First-principles data

* clean InAs(110) slab, etch step *AsH2 + *AsH → *As + AsH3(g) (AsH3 forming from AsH2 and a neighbouring AsH; once the site has reacted with 3 HCl), 1.57 nm² slab cell: r2SCAN+rVV10 (remark: the reference surface relaxed to a lower form; the saddle covers only a later part of the step) interatomic As-H distance in the activated complex (bond made by the reaction) 1.79 angstrom, As-H separation at the saddle point (bond broken in the reaction) 1.81 angstrom, As-In distance at the transition state, a bond that the reaction breaks, shorter of two 2.67 angstrom, r‡(As-In), longer of two cleaved bonds 4.75 angstrom, lower-bound estimate of the imaginary harmonic frequency at the transition state 562 1/cm